First-principles data

DD-PBE0 on HSE06 geometries predicts that a defect pair of a substitutional S impurity at the O site and a substitutional Nb impurity at the Hf site in monoclinic hafnium(IV) oxide (charge -1, spin 1, on the O site with 3 Hf at a mean 2.08 Å, about C1 symmetry, nucleus: S with 1 Nb at 2.34 Å, 3 Hf at 2.37 to 3.06 Å and 1 O at 2.69 Å, part of the defect, 2.34 Å from the atom with the most spin) (remark: the isotropic part lacks core polarization) has an isotropic ³³S hyperfine coupling a of -5.53 MHz and an axial ³³S hyperfine coupling b (A∥ = a + 2b) of -0.76 MHz.